Calculated properties

Sr₃Al₂O₆ (0001) (R3̄c, No. 167) by r2SCAN -> surface energy 1.20 J/m²
Ba₃Ca₂Ge₂N₆ (112̄) (C2/m, No. 12) by r2SCAN -> surface energy 0.68 J/m²
In₂Sn (202̄1) (P3̄m1, No. 164) by r2SCAN+rVV10 (remark: perhaps lowered by a distortion) -> surface energy 0.46 J/m²
BaSn₂S₂ (112̄2) (P3̄m1, No. 164) by r2SCAN+rVV10 -> surface energy 0.55 J/m²